Simulation summary

Within r2SCAN+rVV10, a free-standing (001) film of 6 cation layers cut from polar orthorhombic (Pca21) ZrO2 (polar axis c, 1×2 cell, with 2 × (OH⁻ added on the positive face and H⁺ added on the negative face), doped with 1 Ta for Zr and 1 N for O per 53 Å² cell, dopants in the outermost cation layer at the polarization's negative face) (remark: not checked against measurements; sensitive to the arrangement of H; the k-mesh can miss a band edge) is found to have a surface ionization energy at the positive end of the polarization of 6.78 eV, an E_vac − E_VBM at the negative polar surface of 7.01 eV, an electron affinity (EA) on the face with positive polarisation charge of 2.67 eV, an EA (negative polar face) of 2.90 eV and a computed VBM–CBM gap (counting any surface states) of 4.1 eV.

Within r2SCAN with HSE06 band edges, the Ti_In defect in ordered In₀.₅Al₀.₅P (P4̄m2) (remark: this method missed its lab check) is found to have a highest thermodynamically stable charge state of 1 e and a lowest stable charge state q of -1 e.

Within hybrid DFT (HSE06), an O atom (bonded to 1 H at 0.97 Å, 2 Zn at 1.97 to 2.00 Å and 1 In at 2.44 Å; bonded to the added H; 1.1 Å into the amorphous InGaZnO4 from the interface) at an O vacancy with added H (charge +3; 0.3 Å into the amorphous InGaZnO4 from the interface) in a stack of model 2 of an amorphous SiO₂ film on amorphous InGaZnO₄ (remark: one small model of the interface; includes a wider rearrangement of the stack; atoms move off their sites; the passivant doesn't stay bonded at the defect) is found to have a net charge on O from ground-state IAO population analysis of -1.00 e.

Ruddlesden-Popper-type Ba₄Hf₃O₁₀ ((001)-oriented film, -2% biaxial strain, Cmce) was studied in DFT (PBEsol) (remark: not checked against measurements), where its lowest Γ-point optical phonon frequency (34-atom cell, no LO-TO splitting) equals 51 1/cm and its maximum optical phonon frequency at Γ (34-atom cell, LO–TO splitting neglected) equals 852 1/cm.

the reaction [WO₃(OH)]⁻(aq) + C₂H₆O₂(aq) ⇌ [WO₂(C₂H₄O₂)(OH)(H₂O)]⁻(aq) (ligand, in any protonation state: ethylene glycol) was studied in ωB97M-V/SMD//B3LYP-D4 with no outer waters (remark: not checked against measurements, and ωB97M-V/SMD's mean absolute error on binding constants is 9.3 log units), where its decimal logarithm of the equilibrium constant K at 25 °C equals -0.9 and its standard Gibbs free energy of reaction at 25 °C equals 5.3 kJ mol⁻¹.

Within r2SCAN+rVV10, one Cs atom on a substrate-free 1T-ZrS₂ single layer with an isolated S vacancy in the upper atomic plane of S (remark: this method missed its lab check) is found to have a transition-state energy for penetration relative to the free atom of 2.45 eV, a transition-state energy of through-layer migration, bulk cesium as reference of 3.23 eV and an energy relative to an adatom on the pristine sheet at the transition state for passing through of 5.66 eV.

Within rev-vdW-DF2, the elementary step NH₃* → NH₂* + H* over Ru(101̄5) in the presence of 1.8 adsorbed PhEt molecules per nm² (1.69 nm² cell, PhEt: ethylbenzene) (remark: this method missed its lab check on clean surfaces' barriers; any barrier to entering the layer is left out) is found to have a transition-state energy referenced to the vapor-phase reactant of 0.10 eV.

An H atom (of a hydroxyl; nearest O at 0.972 and 2.58 Å; its O has In at 2.16 Å (which has 5 O), In at 2.29 Å (6 O), In at 2.46 Å (6 O)) at interstitial H (charge +1; as a hydroxyl; nearest metals In at 2.7 Å, In at 2.7 Å, In at 2.7 Å, In at 3.2 Å and In at 3.2 Å) in In-Ga-Zn oxide (amorphous, 10:1:1 metal atomic ratio) was studied in HSE06 on r2SCAN geometries (remark: such values missed their lab check, which had only other elements; a learned potential made the glass; the structure isn't a minimum in HSE06), where its ²H quadrupole coupling constant C_Q equals 0.286 MHz and its quadrupole asymmetry parameter η equals 0.02.

Within ωB97M-V//r2SCAN+rVV10 with a CCSD(T) cluster correction, the etch step (*O)2SiF(OH) + HF(g) + HF(g) → (*O)SiF2(OH) + *OH + HF(g) (HF breaking the Si-O back bond, with a second HF as the proton's relay) on α-quartz SiO₂(0001) with 9.7 Q2 silanols (OH groups) per nm² (A = 1.44 nm² per surface cell) (remark: r2SCAN+rVV10 missed its lab check on barriers; a higher saddle may lie on the way; the saddle may be that of another motion) is found to have a transition state energy with respect to the separated reactants of 0.80 eV.

Within r2SCAN-D4/SMD//B3LYP-D4, the aqueous cleavage of the W-O bond of WO2(OH)-OWO2OH (a cluster model of WO3) by HF2⁻ (1 further explicit water, etchant at 1 mol/L, a path on which the metal first binds the new group) (remark: this method missed its lab check; the change with temperature is unreliable; the metal has fewer neighbors than in many solids, so may react far more easily than its film; the metal may hold too few waters; with so few waters the barrier may be far off; ωB97M-V's barriers on metals are below measured ones; forms with a further bridge, which can be much lower, were left out) is found to have a log10(k_Eyring/s⁻¹) per bond at 80 °C with 1 mol/L etchant of 8.0.

A C atom (in C6H5CoO; bonded to H, 2 C and Co, and to Cu of the surface; one of 2 alike) of the adsorbed product of the step CoCp(CO)2 → Co(C5H5)(CO)* + CO* on clean Cu(110) surface (adsorbate coverage of 0.93 per nm²) was studied in r2SCAN ΔSCF on r2SCAN+rVV10 geometries (remark: not checked against measurements; the product may have lower forms), where its core-level C 1s binding-energy shift (relative to C bonded to H, 2 C and Co in gaseous CoCp(CO)2, after adding the adsorbate-free surface's work function) equals -1.78 eV, its initial-state part of the C 1s shift (relative to C bonded to H, 2 C and Co in gaseous CoCp(CO)2, after adding the adsorbate-free surface's work function) equals 0.74 eV and its final-state (screening) part of the C 1s shift (relative to C bonded to H, 2 C and Co in gaseous CoCp(CO)2, after adding the adsorbate-free surface's work function) equals -2.52 eV.

Within DD-PBE0 on HSE06 geometries, a Hf_Al-La_Al pair in alpha-alumina (R3̄c) (charge +2, spin 1/2, about C1 symmetry, nucleus: O with 4 Al at 1.83 to 1.97 Å, 2.73 Å from the atom with the most spin) is found to have a Fermi contact hyperfine coupling a_iso of ¹⁷O of -4.58 MHz, a ¹⁷O dipolar hyperfine coupling T (A∥ = a_iso + 2T) of -4.48 MHz, a ¹⁷O C_Q of 2.20 MHz and a N↑ − N↓ in the atom's Voronoi cell of 0.023 electrons.

Within r2SCAN+rVV10//rev-vdW-DF2, the reaction Ru(Me-amd)2(CO)2* → Ru(Me-amd)(CO)2* + Me-amd* on Al-terminated RuAl(100) precovered with 22.3 Ru per nm² (1.61 nm² cell, Me-amd: N,N'-dimethylacetamidinate) (remark: the same calculation in rev-vdW-DF2 missed its lab check on clean surfaces' barriers; may include the slab's own magnetism; an adsorbed state may be short-lived; the surface itself rearranges; the layer rearranges into a higher form than its reference, and a lower one may exist; the search may have missed a lower arrangement of the layer; no saddle, as the path falls straight to the products) is found to have an E_a along the proposed path (from the adsorbed reactant) of 0.18 eV.

Within LDA on PBEsol geometries, Ta₃₆Ti₅₄N₁₀ with an amorphous structure (structure obtained by quenching the liquid) (remark: a learned potential made the glass) is found to have an electronic DOS N(ε_F) per atom of 1.1 states/(eV atom).

Within binary-encounter-Bethe (BEB) theory on G0W0 levels//ωB97X-D3(BJ), gaseous SiH(NEt2)2 (name: bis(diethylamido)hydridosilicon) (remark: not checked against measurements) is found to have an E(σ_max) for electron-impact ionization of 71 eV.

Ti on Si's site next to interstitial O in 4H-SiC (P63mc) (4H polytype, charge 0, on the C site with 4 Si at 1.88 to 1.90 Å and the Si site with 4 C at 1.88 to 1.89 Å, atom: C with 1 O at 1.41 Å, 2 Si at 1.81 Å and 1 Ti at 2.04 Å, 1.4 Å from the defect) was studied in r2SCAN ΔSCF (remark: such values missed their lab check), where its C 1s binding energy shift with respect to the corresponding site in the pristine bulk equals 0.67 eV, its C 1s XPS chemical shift vs. the mean of all carbon sites in the defect-free crystal equals 0.65 eV, its initial-state contribution to the C 1s core-level shift relative to the same site in the perfect crystal equals 0.63 eV and its final-state relaxation contribution to the C 1s BE shift from the perfect-lattice value at the same site equals 0.04 eV.